At the DFT-PBEsol level, MoZrN2 (R-3m, No. 166) shows a density of 8.292 g/cm^3, a mean nearest-neighbour (NN) spacing of 2.203 Å, a length of lattice vector a of 3.164 Å, a lattice parameter c of 14.91 Å and an avg. NN distance at the Zr site (6 neighbors) of 2.222 Å.